Co12Ni3Pd (P-6m2)
functional: optPBE-vdW
remark: doubtful: it includes the strain energy of another functional's geometry
excess enthalpy over a mechanical mixture of P$\bar{6}$m2 Co$_3$Ni and P$\bar{6}$m2 Co$_3$Pd: 0.159 meV/atom

Co$_6$NiPd (Pmm2)
functional: hybrid DFT (HSE06)
remark: doubtful: it includes the strain energy of another functional's geometry
excess enthalpy over a mechanical mixture of P$\bar{6}$m2 Co$_3$Ni and P$\bar{6}$m2 Co$_3$Pd: -22.87 meV/atom